## WNb$_2$HfN$_4$ [Pmm2, orthorhombic], +1.5% biaxial strain in the (001) plane
DFT (PBE) results
electronic density of states near the Fermi level (within about 0.2 eV): 0.196 states/eV per atom

## NiIrRu [I4mm, tetragonal], on the lattice of RuCoNi
DFT (PBEsol) results
electronic density of states near the Fermi level (within about 0.2 eV): 1.157 states/eV per atom
avg. Fermi velocity v$_F$: 4.192 10⁵ m/s
directionally averaged bare plasma frequency: 7.808 eV
unscreened plasma energy in the basal plane: 8.271 eV
intraband plasma energy for polarisation parallel to the c axis: 6.788 eV
(ρλ)_avg over directions: 4.225 10⁻¹⁶ Ω m²

## SiSn [Pm-3m]
DFT-LDA results
remark: doubtful
electronic density of states near the Fermi level (within about 0.2 eV): 0.519 states/eV per atom

## IrPtSi$_2$ [Pmn2$_1$, orthorhombic], +1% biaxial strain in the (001) plane
DFT (PBE) results
electronic density of states near the Fermi level (within about 0.2 eV): 0.145 states/eV per atom
E(ε) − E(0): 3.095 meV atom⁻¹
average in-plane stress (tensile positive): 3.254 GPa

## PdCo [P-6m2, hexagonal]
DFT (PBEsol) results
electronic density of states near the Fermi level (within about 0.2 eV): 0.992 states/eV per atom
avg. Fermi velocity v$_F$: 3.470 10⁵ m/s
DOS spin polarization near E$_F$: -73.17 %
largest single-site spin moment (m$_{max}$): 2.008 Bohr magnetons
experimental value: PdCo (phase not stated): ordered moment = 2 μB (for Co, neutron diffraction)

## AlB2-type ZrB2 [P6/mmm], +1.2% uniaxial strain along [11-20]
DFT-LDA results
electronic density of states near the Fermi level (within about 0.2 eV): 0.108 states/eV per atom

## CoTiSi$_4$ [Amm2, orthorhombic]
DFT-LDA results
electronic density of states near the Fermi level (within about 0.2 eV): 0.561 states/eV per atom

## AgAl$_2$Sr [P4/mmm, tetragonal]
PBE+D4 results
electronic density of states near the Fermi level (within about 0.2 eV): 0.317 states/eV per atom

## Ti$_3$Hf$_2$SiCN$_3$ [Imm2, orthorhombic], at 4.5 GPa
DFT (PBE) results
electronic density of states near the Fermi level (within about 0.2 eV): 0.406 states/eV per atom

## NbTaC [P3m1, trigonal], +1.5% biaxial strain in the (0001) plane
DFT (PBEsol) results
electronic density of states near the Fermi level (within about 0.2 eV): 0.329 states/eV per atom
E(ε) − E(0): 10.05 meV atom⁻¹
average in-plane stress (tensile positive): 7.723 GPa

## MoGe [P6/mmm, hexagonal]
AM05 results
electronic density of states near the Fermi level (within about 0.2 eV): 0.579 states/eV per atom

## Zr$_2$CO [R-3m, rhombohedral]
DFT-LDA results
electronic density of states near the Fermi level (within about 0.2 eV): 0.300 states/eV per atom
avg. Fermi velocity v$_F$: 6.422 10⁵ m/s

## ZrSi3Ge4 [Pm]
DFT (PBE) results
electronic density of states near the Fermi level (within about 0.2 eV): 0.302 states/eV per atom

## Cr$_2$Cu$_2$PAs [P4mm, tetragonal], +3.6% shear strain between [110] and [001]
DFT-LDA results
electronic density of states near the Fermi level (within about 0.2 eV): 0.479 states/eV per atom
DOS spin polarization near E$_F$: 2.11 %
largest single-site spin moment (m$_{max}$): 2.824 Bohr magnetons

## bcc Nb
DFT (PBE) results
electronic density of states near the Fermi level (within about 0.2 eV): 1.555 states/eV per atom
avg. Fermi velocity v$_F$: 5.477 10⁵ m/s

## ErS [F-43m, cubic], -0.75% biaxial strain in the (001) plane
DFT (PBE) results
electronic density of states near the Fermi level (within about 0.2 eV): 3.734 states/eV per atom
avg. Fermi velocity v$_F$: 0.464 10⁵ m/s
DOS spin polarization near E$_F$: -83.24 %
largest single-site spin moment (m$_{max}$): 2.325 Bohr magnetons
E(ε) − E(0): 0.387 meV atom⁻¹
average in-plane stress (tensile positive): -0.249 GPa

## NaSb [P63/mmc], started as wurtzite
optB88-vdW results
electronic density of states near the Fermi level (within about 0.2 eV): 0.731 states/eV per atom
ΔE (vs. P21/c phase): 603.6 meV atom⁻¹

## AlBe [P-6m2, hexagonal], at 8 GPa
revPBE results
electronic density of states near the Fermi level (within about 0.2 eV): 0.365 states/eV per atom
avg. Fermi velocity v$_F$: 12.13 10⁵ m/s

## CoPtAl2 [P4/mmm]
r2SCAN meta-GGA results
electronic density of states near the Fermi level (within about 0.2 eV): 0.257 states/eV per atom
avg. Fermi velocity v$_F$: 7.702 10⁵ m/s
DOS spin polarization near E$_F$: 24.24 %
largest single-site spin moment (m$_{max}$): 0.990 Bohr magnetons

## ZnPd$_3$ [R-3m, rhombohedral]
MS2 results
electronic density of states near the Fermi level (within about 0.2 eV): 0.782 states/eV per atom
avg. Fermi velocity v$_F$: 4.056 10⁵ m/s

## PdAuAg6 [P4/mmm], -3% uniaxial strain along [001]
r2SCAN meta-GGA results
electronic density of states near the Fermi level (within about 0.2 eV): 0.219 states/eV per atom
E(ε) − E(0): 1.950 meV atom⁻¹
σ (uniaxial, tension positive): -1.299 GPa

## InSe [P6$_3$/mmc, hexagonal]
DFT (PBE) results
electronic density of states near the Fermi level (within about 0.2 eV): 0.334 states/eV per atom

## Au3Cu3Sn2 [Amm2]
r2SCAN meta-GGA results
electronic density of states near the Fermi level (within about 0.2 eV): 0.245 states/eV per atom

## VCo2Si [Fm-3m]
r2SCAN meta-GGA results
electronic density of states near the Fermi level (within about 0.2 eV): 0.631 states/eV per atom
avg. Fermi velocity v$_F$: 2.336 10⁵ m/s
DOS spin polarization near E$_F$: 99.89 %
largest single-site spin moment (m$_{max}$): 1.192 Bohr magnetons

## Ru2Co [P-3m1]
RPBE results
electronic density of states near the Fermi level (within about 0.2 eV): 1.474 states/eV per atom
avg. Fermi velocity v$_F$: 3.740 10⁵ m/s
DOS spin polarization near E$_F$: -6.07 %
largest single-site spin moment (m$_{max}$): 1.376 Bohr magnetons

## WNbS$_4$, nanosheet
r2SCAN meta-GGA results
electronic density of states near the Fermi level (within about 0.2 eV): 0.413 states/eV per atom

## Sn$_3$AgAu [C2, monoclinic], +1.2% shear strain between [001] and [010]
DFT (PBE) results
electronic density of states near the Fermi level (within about 0.2 eV): 0.374 states/eV per atom

## WNb [Cmmm, orthorhombic]
DFT (PBE) results
electronic density of states near the Fermi level (within about 0.2 eV): 0.660 states/eV per atom
avg. Fermi velocity v$_F$: 7.143 10⁵ m/s

## NiCo$_2$ [Cm, monoclinic], +2% uniaxial strain along [001]
vdW-DF-cx results
electronic density of states near the Fermi level (within about 0.2 eV): 0.976 states/eV per atom
DOS spin polarization near E$_F$: -68.52 %
largest single-site spin moment (m$_{max}$): 1.625 Bohr magnetons

## PbGe [F-43m]
LAK results
electronic density of states near the Fermi level (within about 0.2 eV): 0.168 states/eV per atom
avg. Fermi velocity v$_F$: 7.470 10⁵ m/s

## AgRu$_2$Ta [Fm-3m, cubic]
r²SCAN+SOC results
electronic density of states near the Fermi level (within about 0.2 eV): 1.305 states/eV per atom
avg. Fermi velocity v$_F$: 2.928 10⁵ m/s

## IrMnB$_2$P$_2$ [P1, triclinic]
r2SCAN meta-GGA results
remark: doubtful
electronic density of states near the Fermi level (within about 0.2 eV): 0.154 states/eV per atom